tetragonal Hg3 S2 Se1 (P-4m2, #115), P-4m2 chemical order, 44% hetero-pairs; DFT (r2SCAN); formation energy per atom -0.2 eV per atom
trigonal Hg3 S5 Se3 Zn5 (P3m1, #156); DFT (r2SCAN); average volume per atom 23 Å3/atom
orthorhombic strontium calcium fluoride (SrCaF4) (Cmcm, #63); DFT (PBEsol); formation energy per atom -3.8 eV per atom
MAX-phase Mo2GaC, +2.25% shear, axes [1-100] and [11-20]; DFT (r2SCAN); mean nearest-neighbor separation 2.265 Å; shortest bond length from Mo to its first coordination sphere 2.105 Å; maximum first-shell bond length around molybdenum 2.128 Å
orthorhombic Pb6 S2 Se1 Te3 (Pmmm, #47), +1.5% (001) biaxial strain, out-of-plane dimension fixed; DFT (r2SCAN); strain-induced change in total energy 4.749 meV atom⁻¹; average of the two in-plane principal stresses (tension taken as positive) 1.555 GPa
hexagonal hafnium ruthenium silicide (HfRuSi) (P-62m, #189); SCAN; density of electronic states g(E) within roughly 0.2 eV on either side of the Fermi level 0.396 states/eV per atom
rhombohedral zirconium silicide (Zr5Si4) (R-3m, #166), +0.75% (0001) biaxial strain; DFT (r2SCAN); a-axis lattice constant 3.991 Å; lattice parameter c 39.89 Å; mass per unit volume 5.147 g/cm³; mean nearest-neighbor separation 2.664 Å; shortest bond length from Si to its first coordination sphere 2.610 Å; maximum first-shell bond length around silicon 2.763 Å [experiment: unstrained Zr5Si4 (P41212): density 5.682 g/cm³ (X-ray)]
rhombohedral hafnium titanium nickel silicide (HfTiNi2Si2) (R3m, #160); MACE-MPA-0+D3(BJ) (machine-learned potential); Hill shear modulus 78.53 GPa; Young's modulus (Voigt–Reuss–Hill average) 204.0 GPa; single-crystal elastic constant C11 278.1 GPa; single-crystal elastic constant C12 116.5 GPa; single-crystal elastic constant C13 112.5 GPa; single-crystal elastic constant C33 279.4 GPa